First-principles data

## GaS, atomically thin sheet, +6% uniaxial strain in its plane, at right angles to a shortest lattice vector, other dimensions held
DFT-PBE results
strain energy: 22.93 meV per atom
in-plane uniaxial stress (+ tensile, − compressive): 4.192 N/m

## wurtzite ZnO in P63mc, -1% uniaxial strain along [11-20]
PET-MAD-S 1.6 (machine-learned potential) results
strain energy: 0.491 meV per atom
longitudinal stress in uniaxial tension (+) or compression (−): -1.251 GPa

## CdZn3S2Se2 in P3m1, -2.4% biaxial strain in the (0001) plane
SevenNet-l3i5 (machine-learned potential) results
strain energy: 8.834 meV per atom
⟨σ∥⟩ (tension positive): -2.612 GPa

## wurtzite GaN in P63mc, +0.5% uniaxial strain along [11-20]
vdW-DF-cx results
strain energy: 0.263 meV per atom
longitudinal stress in uniaxial tension (+) or compression (−): 1.412 GPa

## ZnGeO3 in C2/c, +1.2% uniaxial strain along [001]
DFT-PBE results
strain energy: 0.322 meV per atom
longitudinal stress in uniaxial tension (+) or compression (−): 0.903 GPa

## Ba2CuO2Cl in R-3m, -1% biaxial strain in the (0001) plane
DFT-PBEsol results
strain energy: 1.389 meV per atom
⟨σ∥⟩ (tension positive): -0.826 GPa

## InGaZnO4 in R3m, -1.2% biaxial strain in the (0001) plane
PET-OMat-S (machine-learned potential) results
strain energy: 2.831 meV per atom
⟨σ∥⟩ (tension positive): -3.141 GPa

## Li2TaNbO6 in I4mm, -0.75% biaxial strain in the (001) plane
PET-OMat-S+D3(BJ) (machine-learned potential) results
strain energy: 1.101 meV per atom
⟨σ∥⟩ (tension positive): -1.811 GPa

## MnVO4 in Cmmm, -1% biaxial strain in the (001) plane
PET-OMat-S (machine-learned potential) results
strain energy: 1.979 meV per atom
⟨σ∥⟩ (tension positive): -3.226 GPa

## stannite Cu2ZnSnS4, +2.4% biaxial strain in the (100) plane
DFT-PBE results
strain energy: 5.439 meV per atom

## Cu2AlGaO4 in Imm2, +1% biaxial strain in the (001) plane, other dimensions held
DFT-PBEsol results
strain energy: 2.900 meV per atom
⟨σ∥⟩ (tension positive): 4.761 GPa

## HgBe3S2Se2 in Pmm2, +1% biaxial strain in the (010) plane
DFT-PBEsol results
strain energy: 1.620 meV per atom
⟨σ∥⟩ (tension positive): 1.574 GPa

## Nb7Co6 μ phase, +0.75% biaxial strain in the (0001) plane
PET-OMat-S (machine-learned potential) results
strain energy: 1.476 meV per atom
⟨σ∥⟩ (tension positive): 2.168 GPa

## Zn2SSe in P3m1, -0.75% uniaxial strain along [11-20]
PET-OMat-S (machine-learned potential) results
strain energy: 0.297 meV per atom
longitudinal stress in uniaxial tension (+) or compression (−): -0.598 GPa

## Ni6GeSi in P4/mmm, -3.6% biaxial strain in the (001) plane, other dimensions held
PET-OMat-S (machine-learned potential) results
strain energy: 45.08 meV per atom
⟨σ∥⟩ (tension positive): -19.84 GPa

## HfSn2SSe5, sheet, -0.75% biaxial strain in its plane
DFT-PBEsol results
strain energy: 1.232 meV per atom
average in-plane stress σ2D (+ tensile, − compressive): -0.612 N/m